Computed values

Task: estimate the r2SCAN+U result for V12O29 (No. 2).
Answer: elastic shear modulus 42.4 GPa, Young's modulus 108 GPa, lateral contraction ratio ν 0.27, density ρ 3.57 g/cm3, bulk modulus −V(∂P/∂V) 66.7 GPa and universal elastic anisotropy index 1.2

Q: What does r²SCAN give for Zn3InAlO6 (No. 160)?
A: The elastic shear modulus is 56.6 GPa, the Young's modulus is 153 GPa, the lateral contraction ratio ν is 0.35, the density ρ is 5.73 g/cm3, the bulk modulus −V(∂P/∂V) is 171 GPa and the universal elastic anisotropy index is 0.19.